compound  symmetry  functional  cell volume per atom [Å³/atom]
Ag3TlGa2Te6  I-4  DFT-PBEsol  31